First-principles data

KGaTe2 (I4/mcm)
functional: r2SCAN, of the electrons alone, at long wavelengths
birefringence: 0.449
index of refraction: 2.623

famatinite-type Ga3AlAs4
functional: HSEsol, of the electrons alone, at long wavelengths
birefringence: 0.001
index of refraction: 3.175

LiZnBS3 (Cc, #9)
functional: r2SCAN, of the electrons alone, at long wavelengths
birefringence: 0.149
index of refraction: 2.205

TlGaO3 (P6_3/mmc, #194)
functional: r2SCAN, of the electrons alone, at long wavelengths
birefringence: 0.007
index of refraction: 2.307

keatite silicon dioxide
functional: r2SCAN, of the electrons alone, at long wavelengths
birefringence: 0.010
index of refraction: 1.508
experiment: SiO2 (phase not stated): size of the birefringence = 0.009; SiO2 (quartz, P3121): refractive index = 1.55 (rounded)

Tm2ZrO5 (Cmcm)
functional: r2SCAN0, of the electrons alone, at long wavelengths
birefringence: 0.050
index of refraction: 1.818

Bi2RuTe4 (R-3m, #166)
functional: r2SCAN, of the electrons alone, at long wavelengths
birefringence: 2.170
index of refraction: 6.008

NaSr4Al2B8O18Cl3 (P4_2nm, #102)
functional: r2SCAN, of the electrons alone, at long wavelengths
birefringence: 0.021
index of refraction: 1.646

Cs2Hf2Ge3Ta2O16 (Cmm2)
functional: r2SCANh, of the electrons alone, at long wavelengths
birefringence: 0.038
index of refraction: 1.562

barium perrhenate (P31m, #157)
functional: r2SCAN, of the electrons alone, at long wavelengths
birefringence: 0.005
index of refraction: 1.750

CdZnAs4 (F222, #22)
functional: r2SCANh, of the electrons alone, at long wavelengths
birefringence: 0.239
index of refraction: 3.471

Ag2Cr3Hf4Si3O24 (R32, #155)
functional: r2SCAN, of the electrons alone, at long wavelengths
birefringence: 0.056
index of refraction: 1.939

Be2Ga2O5 (Ima2, #46)
functional: r2SCAN, of the electrons alone, at long wavelengths
birefringence: 0.033
index of refraction: 1.920

Ca2Zr7O16 (P-1)
functional: r2SCAN, of the electrons alone, at long wavelengths
birefringence: 0.143
index of refraction: 2.117

Fe2WO6 (P4_2/mnm, #136)
functional: HSE06, on the structure from r2SCAN+U, of the electrons alone, at long wavelengths
birefringence: 0.104
index of refraction: 2.460

NaLiMg(O2)2 (Imma)
functional: r2SCANh, of the electrons alone, at long wavelengths
birefringence: 0.083
index of refraction: 1.573